Compound; Symmetry; Case; Theory; Result
rhombohedral elemental sulfur; #148; at 0.5 GPa; HSE06+D3; calculated smallest direct gap 3.395 eV
CaNiSi2; #166; -; TM; E_f -0.63 eV/atom